{"formula": "AgGa5S8", "sg": "#216", "xc": "DD-r²SCANH with spin-orbit coupling", "Eg^dir − Eg (DD-r2SCANH) [eV]": 0.13}
{"formula": "Ba5OS4", "sg": "#166", "xc": "DD-r²SCANH with spin-orbit coupling", "Eg^dir − Eg (DD-r2SCANH) [eV]": 0.12}
{"formula": "yttrium aluminum monoclinic", "sg": "#14", "xc": "DD-r²SCANH with spin-orbit coupling", "Eg^dir − Eg (DD-r2SCANH) [eV]": 0.06}
{"formula": "MgGa2SiN4", "sg": "#121", "xc": "DD-r²SCANH with spin-orbit coupling", "Eg^dir − Eg (DD-r2SCANH) [eV]": 0.18}
{"formula": "Lu2Zr2O7", "sg": "C2/m", "xc": "DD-r²SCANH with spin-orbit coupling", "Eg^dir − Eg (DD-r2SCANH) [eV]": 0.12}
{"formula": "LiSb2(PO4)3", "sg": "#14", "xc": "DD-r²SCANH with spin-orbit coupling", "Eg^dir − Eg (DD-r2SCANH) [eV]": 0.00}
{"formula": "CsAgPSe3", "sg": "P21/c", "xc": "DD-r²SCANH with spin-orbit coupling", "Eg^dir − Eg (DD-r2SCANH) [eV]": 0.24}
{"formula": "Na2ZnSiS4", "sg": "I-4", "xc": "DD-r²SCANH with spin-orbit coupling", "Eg^dir − Eg (DD-r2SCANH) [eV]": 0.00}
{"formula": "CdBeSe2", "sg": "#33", "xc": "DD-r²SCANH with spin-orbit coupling", "Eg^dir − Eg (DD-r2SCANH) [eV]": 0.00}
{"formula": "CuGa3P2Se2", "sg": "#115", "xc": "DD-r²SCANH with spin-orbit coupling", "Eg^dir − Eg (DD-r2SCANH) [eV]": 0.00}
{"formula": "LaGaTeO6", "sg": "#163", "xc": "DD-r²SCANH with spin-orbit coupling", "Eg^dir − Eg (DD-r2SCANH) [eV]": 0.05}
{"formula": "KBaAsO4", "sg": "Pnma", "xc": "DD-r²SCANH with spin-orbit coupling", "Eg^dir − Eg (DD-r2SCANH) [eV]": 0.00}